Formula & Symmetry & Case & Method & Remark & Result & experiment \\
\hline
BaNiGa$_2$ intermetallic & Cmcm, no. 63 & (001) surface, 7.1 Å thin film & r2SCAN+rVV10 & - & work function 3.4 eV & - \\
CrNi$_2$ intermetallic & I4/mmm, no. 139 & - & DFT (PBEsol) & - & density of electronic states g(E) within roughly 0.2 eV on either side of the Fermi level 1.113 states/eV per atom; average v$_F$ 2.969 10⁵ m/s & - \\
HfIrCuAl & F-43m & (110) surface, 11.0 Å film & DFT (r2SCAN) & - & density of electronic states g(E) within roughly 0.2 eV on either side of the Fermi level 0.481 states/eV per atom & - \\
Zr$_3$Co$_2$PtAl$_3$ intermetallic & P$\bar{6}$2m, no. 189 & (10$\bar{1}$0) surface, 6.0 Å thin film & hybrid DFT (HSE06) & - & work function 3.5 eV & - \\
Fe$_2$Ga$_3$ intermetallic & P$\bar{3}$m1, no. 164 & - & optB86b-vdW & doubtful: it includes the strain energy of another functional's geometry & formation energy per atom -0.1 eV per atom & - \\
strontium silver bismuth selenide (SrAgBiSe$_3$) & P2$_1$/m, no. 11 & - & DFT (r2SCAN) & - & lattice parameter a 8.633 Å; b lattice parameter 4.228 Å; c 9.307 Å & - \\
Ta$_2$GaC MAX phase & P6$_3$/mmc, no. 194 & carbon-site chlorine ($\mathrm{Cl_{C}}$), site fraction 1/8 & hybrid DFT (HSE06) & - & density of electronic states g(E) within roughly 0.4 eV on either side of the Fermi level 0.279 states/eV per atom & - \\
wurtzite-stannite Cu$_2$ZnSiSe$_4$ & - & - & GW (G₀W₀@r2SCAN) & - & theoretical maximum gap around the Fermi energy 1.198 eV; theoretical occupied-unoccupied gap 1.198 eV & band gap 2.2 eV (orthorhombic, wurtzite-derived) \\
tantalum silicide (Ta$_5$Si$_3$) & Fmmm, no. 69 & tantalum-site silver ($\mathrm{Ag_{Ta}}$) (11-fold site), site fraction 1/20 & TM & - & density of electronic states g(E) within roughly 0.4 eV on either side of the Fermi level 0.343 states/eV per atom & - \\
Pt$_5$Zn$_6$ intermetallic & Immm, no. 71 & neutral platinum on the zinc site ($\mathrm{Pt_{Zn}}$) (12-fold site), in the zinc-rich limit, using a cell of 33 atoms & DFT (PBEsol) & - & formation enthalpy 2.2 eV & - \\
As1 Ca1 Mn2 N1 & Cmcm, no. 63 & neutral arsenic monovacancy ($\mathrm{V_{As}}$), 30-atom supercell, elemental reference states & DFT (r2SCAN) & - & formation enthalpy 3.4 eV & - \\
ordered Sr$_2$Si$_{0.5}$Ge$_{0.5}$O$_4$ & Pc, no. 7 & - & rigid-ion Morse (force field) & - & volume per atom 15 Å^3/atom & - \\
Nb2GaC MAX phase & P63/mmc & Au substituting for Nb, 25% Au & vdW-DF3-opt1 & - & density of electronic states g(E) within roughly 0.4 eV on either side of the Fermi level 0.457 states/eV per atom & - \\
tantalum platinum silicide (TaPt$_2$Si$_3$) & - & film, in (010) orientation,, slab thickness of about 9 Å, indexed in the ordered cell, Ta atoms nearest the surface replaced with Hf & DFT (PBEsol) & - & average nearest-neighbor distance 2.439 Å; thickness excluding van der Waals radii 7.967 Å; substituent–host NN distance in the slab 2.625 Å & - \\
Ba$_2$PtZn$_3$Ga$_4$ intermetallic & P$\bar{4}$m2, no. 115 & neutral barium interstitial ($\mathrm{Ba_{i}}$), 30-atom supercell, elemental reference states & hybrid DFT (HSE06) & doubtful: it includes the strain energy of another functional's geometry & formation enthalpy 3.5 eV & - \\
Co$_2$Pt$_2$Ni$_5$ intermetallic & C2/m, no. 12 & - & SevenNet-0 (machine-learned potential) & - & volume per atom 12 Å^3/atom & - \\